Computed values

A neutral cobalt-on-copper antisite defect (Co_Cu) in CuCoO3 in R-3 (pure-element reservoirs, 40-atom supercell) was studied in MS-B86bl (remark: doubtful: it includes the strain energy of another functional's geometry), where its E_f equals -4.09 eV. A neutral vacant oxygen site (Vac_O) (site 4 of 4) in ordered Sn0.25Ge0.75O2 in P2/m (pure-element reservoirs, 48-atom supercell) was studied in DFT-LDA (remark: doubtful: it includes the strain energy of another functional's geometry), where its E_f equals 5.13 eV. Within BEEF-vdW, a neutral vacant rhodium site (Vac_Rh) (site 4 of 4) in Rh9MoTa2 in P4/mmm (pure-element reservoirs, 48-atom supercell) (remark: doubtful: it includes the strain energy of another functional's geometry) is found to have an E_f of 2.42 eV. Within r²SCAN, a neutral Li interstitial in K2Li2PbO4 in C2/m (27-atom cell, from the pure elements) is found to have an E_f of -0.37 eV. A neutral vacant oxygen site (Vac_O) in double perovskite BiLuBa2O6 (pure-element reservoirs, 30-atom supercell) was studied in MACE-MPA-0 (machine-learned potential), where its E_f equals 2.36 eV. Within HSE06+D3(BJ), a neutral vacant tin site (Vac_Sn) (next to 2 S and 4 Se) in ordered SnS0.5Se1.5 in Pmn21 (pure-element reservoirs, 24-atom supercell) (remark: doubtful: it includes the strain energy of another functional's geometry) is found to have an E_f of 3.26 eV. A neutral vacant aluminum site (Vac_Al) in AlNiRuNb in I-4m2 (pure-element reservoirs, 32-atom supercell) was studied in r2SCAN+rVV10, where its E_f equals 2.80 eV. Within r²SCAN, a neutral vacant zinc site (Vac_Zn) (site 4 of 4) in ordered Mg0.125Zn0.875O in C2 (pure-element reservoirs, 32-atom supercell) is found to have an E_f of 6.25 eV. A neutral vacant selenium site (Vac_Se) in a sheet of Hf3S2SeTe3 (pure-element reservoirs, 36-atom supercell) was studied in r2SCAN+D3(BJ), where its E_f equals 4.12 eV. Within r²SCAN, a neutral potassium-on-cesium antisite defect (K_Cs) in KCsO in C2/m (pure-element reservoirs, 36-atom supercell) (remark: doubtful: it relaxed to a cell whose proportions differ from the given one's by over 8%) is found to have an E_f of 0.08 eV. Within optPBE-vdW, a neutral Mn vacancy (next to 6 Mn) in Nb3Mn8Si in P3m1 (36-atom cell, from the pure elements) (remark: doubtful: it includes the strain energy of another functional's geometry) is found to have an E_f of 2.18 eV. Within r2SCAN+D3(BJ), neutral interstitial oxygen (O_i) in CuSrTeO6 in P312 (pure-element reservoirs, 27-atom supercell) is found to have an E_f of 0.76 eV.